Computed values

r²SCAN+rVV10 run on K3Te2S in P-62m finished: principal EFG component Vzz at the Te site = 86.9 ×10²¹ V/m², EFG asymmetry parameter η at the Te site = 0.00, principal EFG component Vzz at the S site = 28.8 ×10²¹ V/m², EFG asymmetry parameter η at the S site = 0.00, magnitude of e²qQ/h at the S site = 48.3 MHz, highest ν_NQR(S) = 24.2 MHz